Pd$_{2}$Al$_{3}$ (space group P$\bar{3}$m1), freestanding 0.63-nm-diameter nanowire oriented along the [0001] direction, 10 atoms/cell, cell formula Al$_{6}$Pd$_{4}$, 300 K, I ∥ wire axis
functional: PBEsol + non-self-consistent spin-orbit coupling on rescaled r²SCAN geometries
remark: not checked against measurements
ballistic conductance at -0.2 eV relative to the Fermi level: 3.67 G₀
ballistic conductance at -0.1 eV relative to the Fermi level: 0.797 G₀
ballistic conductance at +0.1 eV relative to the Fermi level: 0.241 G₀
ballistic conductance at +0.2 eV relative to the Fermi level: 0.943 G₀

Ti (titanium) (space group P6$_{3}$/mmc), freestanding 1.03-nm-diameter nanowire oriented along the [2$\bar{1}$$\bar{1}$0] direction, temperature 300 K, axial current flow, 14 atoms in the 1D unit cell
functional: PBEsol on rescaled r²SCAN geometries
remark: not checked against measurements; a lower magnetic state may have been missed
ballistic Landauer conductance: 8.68 G₀
Sharvin conductance per unit area: 0.834 ×10¹⁵ S/m²
bulk-normalized ballistic conductance per area: 1.28
relative conductivity σ/σ$_{bulk}$ (constant-τ approximation, same τ for both): 0.853
relative contribution of the majority spin channel to the total ballistic conductance: 57 %

Mo$_{3}$Al (space group Pm$\bar{3}$n), freestanding 0.64-nm-diameter nanowire oriented along the [110] direction, 15 atoms/cell, cell formula Al$_{4}$Mo$_{11}$, 300 K, I ∥ wire axis
functional: PBEsol on rescaled r²SCAN geometries
remark: not checked against measurements
ballistic Landauer conductance: 2.40 G₀
Sharvin conductance per unit area: 0.580 ×10¹⁵ S/m²
bulk-normalized ballistic conductance per area: 1.19
relative conductivity σ/σ$_{bulk}$ (constant-τ approximation, same τ for both): 0.627

Mo$_{3}$Si (trimolybdenum silicide) (space group Pm$\bar{3}$n), freestanding 0.87-nm-diameter nanowire oriented along the [110] direction, 28 atoms/cell, cell formula Mo$_{21}$Si$_{7}$, 300 K, I ∥ wire axis
functional: r2SCAN
remark: not checked against measurements
ballistic Landauer conductance: 2.61 G₀
Sharvin conductance per unit area: 0.341 ×10¹⁵ S/m²
bulk-normalized ballistic conductance per area: 0.437
relative conductivity σ/σ$_{bulk}$ (constant-τ approximation, same τ for both): 0.214

W$_{2}$N (ditungsten nitride) (space group I4$_{1}$/amd), freestanding 0.8-nm-diameter nanowire oriented along the [100] direction, 18 atoms/cell, cell formula W$_{12}$N$_{6}$, 300 K, I ∥ wire axis
functional: r2SCAN
remark: not checked against measurements; partly reconstructed from the ideal cut
ballistic conductance at -0.2 eV relative to the Fermi level: 4.52 G₀
ballistic conductance at -0.1 eV relative to the Fermi level: 5.74 G₀
ballistic conductance at +0.1 eV relative to the Fermi level: 4.83 G₀
ballistic conductance at +0.2 eV relative to the Fermi level: 4.17 G₀

PdSi (palladium monosilicide) (space group Pnma), freestanding 0.47-nm-diameter nanowire oriented along the [010] direction, 4 atoms/cell, cell formula Pd$_{2}$Si$_{2}$, 300 K, I ∥ wire axis
functional: RPBE on rescaled r²SCAN geometries
remark: not checked against measurements; gapped, so only thermal carriers conduct and the value is very unsure
ballistic Landauer conductance: 0.787 G₀
Sharvin conductance per unit area: 0.347 ×10¹⁵ S/m²
bulk-normalized ballistic conductance per area: 0.715
relative conductivity σ/σ$_{bulk}$ (constant-τ approximation, same τ for both): 0.605

Nb3Al (space group Pm-3n), free-standing 0.42 nm diameter [100] nanowire, 4 atoms per repeat, as AlNb3, 300 K, current along the wire
functional: r2SCAN
remark: not checked against measurements; another spin state competes
ballistic conductance at -0.2 eV relative to the Fermi level: 0.617 G₀
ballistic conductance at -0.1 eV relative to the Fermi level: 0.0185 G₀
ballistic conductance at +0.1 eV relative to the Fermi level: 0.0193 G₀
ballistic conductance at +0.2 eV relative to the Fermi level: 0.635 G₀

TaC (tantalum carbide) (space group Fm$\bar{3}$m), freestanding 0.62-nm-diameter nanowire oriented along the [100] direction, 12 atoms/cell, cell formula Ta$_{6}$C$_{6}$, 300 K, I ∥ wire axis
functional: RPBE on rescaled r²SCAN geometries
remark: not checked against measurements
ballistic conductance at -0.2 eV relative to the Fermi level: 3.00 G₀
ballistic conductance at -0.1 eV relative to the Fermi level: 3.11 G₀
ballistic conductance at +0.1 eV relative to the Fermi level: 3.51 G₀
ballistic conductance at +0.2 eV relative to the Fermi level: 3.84 G₀